Crystal, Space group, Functional, Bulk modulus [GPa]
In₂GaAsSb₂, "Imm2, no. 44", PET-MAD-S 1.6 (machine-learned potential), 56
Mg₂Ti₃SnO₁₀, "Cm, no. 8", rigid-ion Morse (force field), 160